DFT results

According to r²SCAN, LaNi4Zn8 in I4/mmm, no. 139 has a bulk modulus B of 116 GPa.